Simulation summary

Task: estimate the r²SCAN result for Fe1 Mn1 Sn4 (100) [No. 97] (slab thickness = 12.9 Å) (remark: doubtful).
Answer: work function 4.33 eV